According to r²SCAN, orthorhombic CuNi6Fe5 in Cmmm, #65 has a DOS within ~0.4 eV of E_F of 0.617 states/eV per atom, a DOS spin polarization near E_F of -56.20 % and a largest local spin magnetic moment μ_spin of 3.120 μ_B. At the LDA level, a (010) slab of orthorhombic Ti3Zr2N5 in Immm, #71 (4.4 Å thick film) shows a WF of 3.01 eV. At the LDA level, cubic MgBa2SeO6 in Fm-3m, #225 shows a birefringence Δn (n_e − n_o) of 0.000. According to PET-MAD-S 1.6+D3(BJ) (machine-learned potential), monoclinic AlRbSe2 in C2/c, #15 has a cell volume per atom of 30.7 Å3/atom. According to MACE-MPA-0 (machine-learned potential), a Mn dopant on a Ta site (next to 3 Nb and 5 W) in trigonal W8NbTa3 in P3m1, #156 (1 in every 12 substituted) has a substitution energy E_sub of 0.47 eV. At the r²SCAN+D3(BJ) level, a neutral vacant Ca site in trigonal CdCa2I6 in P-31m, #162 (27-atom host supercell) shows a net spin magnetisation per cell of 2 μ_B and a largest local spin magnetic moment μ_spin of 0.381 μ_B. According to PET-OMAD-S+D3(BJ) (machine-learned potential), monoclinic Bi7SbS12 in Pm, #6 has a cell volume per atom of 22.8 Å3/atom. At the r²SCAN+SOC level, the (110) surface of Zr2Pt3Si4 in Cmce (5.1 Å film) shows a calculated bandgap energy of 0.00 eV. According to r²SCAN, Hf2InC in R3m has a DOS within ~0.2 eV of E_F of 0.228 states/eV per atom and a Fermi-surface average of v_F of 6.624 10⁵ m/s. Experimentally, undoped V2Mg3O8 (Cmce) has an optical gap of 3.85 eV (fundamental absorption boundary, optical absorption). At the HSE06 level, an Ir dopant on a vanadium site in orthorhombic V2Mg3O8 in Cmce, #64 (1 in every 4 substituted) shows a calculated widest DOS gap near the Fermi level E_F of 2.756 eV and a calculated electronic gap between occupied and empty levels of 2.756 eV. At the HSE06 level, the (11-20) surface of BeCd3S2Te2 in R3m (6.3 Å film) shows a specific surface energy of 0.28 J/m^2. According to r²SCAN+rVV10+SOC, a Zn dopant on an Al site in orthorhombic AlRh5 in Cmmm, #65 (1 in every 6 substituted) (remark: doubtful: it includes the strain energy of another functional's geometry) has a substitution energy E_sub of 1.38 eV.